formula & symmetry & functional & result \\
\hline
Co₂TiSc & P4/mmm & PBEsol+DMFT & largest lasting moment of a d shell in the paramagnet 0.365 μB; largest instantaneous moment of a d shell 1.615 μB; mass enhancement of the quasiparticles 1.647 \\
MgZn2-type Zn₂Ti & - & PBEsol+DMFT & largest lasting moment of a d shell in the paramagnet 0.760 μB; largest instantaneous moment of a d shell 1.863 μB \\